- 4H-SiC in #186, complex formed by a substitutional Sc impurity at the Si site and a substitutional F impurity at the C site, 4H polytype, charge -1, spin 1/2, on the hexagonal site of Si and the quasi-cubic site of C, about Cs symmetry, nucleus: Si with 3 C at 1.87 to 1.94 Å, 2.84 Å from the atom with the most spin, mean of 2 alike: HSE06 hybrid DFT (remark: the isotropic part lacks core polarization) isotropic ²⁹Si hyperfine coupling a -249 MHz, axial ²⁹Si hyperfine coupling b (A∥ = a + 2b) -26.4 MHz